{"compound": "Ge", "system": "S–C complex (S_Ge–C_Ge), at the measured lattice, charge 0, C3v symmetry", "method": "r2SCAN meta-GGA", "average distance between the defect C and its 3 neighbouring Ge atoms in a supercell of 64 lattice sites sampled at a single k-point [Å]": 1.947, "average distance between the defect S and its 3 neighbouring Ge atoms in a supercell of 64 lattice sites sampled at a single k-point [Å]": 2.405, "total spin magnetic moment [μ_B]": 0}